Computed values

Compound; Space group; Case; Theory; Remark; Result
La3TiAlS7; P63; -; r2SCAN meta-GGA; -; "density of states within about 0.4 eV of the Fermi level 0.221 states/eV per atom; spin polarisation near the Fermi level 96.29 %; largest spin moment on one atom 1.312 μB"
MoPdRh7; Imm2; -; optB88-vdW; -; density of states within about 0.4 eV of the Fermi level 1.033 states/eV per atom
Ir2 Ni8 Zn1; C2/m; iridium-site platinum (Pt_Ir), sublattice concentration 1/6; r2SCAN+rVV10; -; density of states within about 0.4 eV of the Fermi level 1.470 states/eV per atom
A15 Cr3Ge; -; germanium-site gallium (Ga_Ge), dopant: Ga, 12.5%; DFT-LDA; -; density of states within about 0.4 eV of the Fermi level 0.721 states/eV per atom
Mo8 Ta3; C2/m; -; HSE06 hybrid DFT; -; density of states within about 0.4 eV of the Fermi level 0.390 states/eV per atom
Al5 W1; P6322; aluminum-site platinum (Pt_Al) (site 3 of 3), sublattice concentration 1/30; HSE06 hybrid DFT; -; density of states within about 0.4 eV of the Fermi level 0.159 states/eV per atom
Y3Cu; P4/mmm; -; GGA-PBEsol; -; density of states within about 0.4 eV of the Fermi level 1.297 states/eV per atom
B1 Ge3 Ta5; P63/mcm; neutral vacancy on the tantalum sublattice (V_Ta) (8-fold site), 36 atoms per supercell; GGA-PBEsol; -; density of states within about 0.4 eV of the Fermi level 0.404 states/eV per atom
C2 Ge2 Si3 Sn1; Fmm2; -; GFN1-xTB (tight binding); doubtful: it relaxed to a cell whose proportions differ from the given one's by over 8%; density of states within about 0.4 eV of the Fermi level 0.160 states/eV per atom
V7SiAl4C4; P-3m1; middle pair; GGA-PBEsol; -; "density of states within about 0.4 eV of the Fermi level 0.579 states/eV per atom; interaction energy of the pair (negative for attraction) 0.541 eV"
IrWO5; Amm2; neutral Ir vacancy, 28-atom cell; r2SCAN meta-GGA; -; density of states within about 0.4 eV of the Fermi level 0.255 states/eV per atom
Ba6IrPtAu2; R3; -; SG4; -; density of states within about 0.4 eV of the Fermi level 0.654 states/eV per atom
As1 Ca1 Pt1; P-6m2; calcium-site strontium (Sr_Ca), dopant: Sr, 12.5%; HSE06 hybrid DFT; doubtful; density of states within about 0.4 eV of the Fermi level 0.261 states/eV per atom
As1 Au1 Pd5; P4/mmm; -; vdW-DF-cx; -; density of states within about 0.4 eV of the Fermi level 0.537 states/eV per atom
Ni1 Si2; Fm-3m; neutral vacancy on the nickel sublattice (V_Ni), 24 atoms per supercell; DFT-LDA; -; density of states within about 0.4 eV of the Fermi level 0.287 states/eV per atom
Ca1 Rh1 Zn1; Pnma; -; DFT-LDA; -; density of states within about 0.4 eV of the Fermi level 0.435 states/eV per atom
Ag12 In1 Sn3; P4/mmm; neutral tin interstitial (Sn_i), 32 atoms per supercell; GGA-PBEsol; -; density of states within about 0.4 eV of the Fermi level 0.312 states/eV per atom
Mg4IrRhSn2; P-6m2; Co substituting for Rh, 1 in 4; BLYP; -; density of states within about 0.4 eV of the Fermi level 0.419 states/eV per atom
Hf6FeTe2; P31m; P substituting for Te, 1 in 6; HSE06 hybrid DFT; -; density of states within about 0.4 eV of the Fermi level 0.385 states/eV per atom
Hf4 S1 Se6 Te1; P3m1; neutral vacancy on the selenium sublattice (V_Se) (site 1 of 6), 36 atoms per supercell; MS-PBEl; -; density of states within about 0.4 eV of the Fermi level 0.301 states/eV per atom
ordered Ba0.5Sr0.125Ca0.375; P4/mmm; -; r2SCAN meta-GGA; -; density of states within about 0.4 eV of the Fermi level 1.527 states/eV per atom
Pd1 Si2 Zr2; P4/mbm; neutral silicon interstitial (Si_i), 40 atoms per supercell; DFT-LDA; -; density of states within about 0.4 eV of the Fermi level 0.384 states/eV per atom
Al1 Mn3 Sc2; R-3m; -; optB86b-vdW; -; density of states within about 0.4 eV of the Fermi level 0.985 states/eV per atom
Hf1 Sc1 Te4; P2/m; hafnium-site niobium (Nb_Hf), sublattice concentration 1/4; optB88-vdW; -; density of states within about 0.4 eV of the Fermi level 0.369 states/eV per atom